Computed values

HSE06 on r2SCAN geometries gives a Ga atom (with a share of the trapped electrons; neighbours O at 1.87, 1.87 and 1.89 Å; nearest metal In at 2.49 Å; 1.61 Å from the defect) at an O vacancy (charge 0; the missing O was bonded to 1 In and 2 Ga; nearest metals Ga at 1.6 Å, Ga at 1.8 Å, In at 2.2 Å, Ga at 3.2 Å and Ga at 3.5 Å) in amorphous indium gallium oxide with an atomic In:Ga ratio of 1:2 (remark: such values missed their lab check; a learned potential made the glass; the sign means little, as η is near 1) a ⁷¹Ga NMR quadrupolar coupling parameter C_Q of 17.1 MHz and a quadrupolar asymmetry parameter ηQ of 0.96.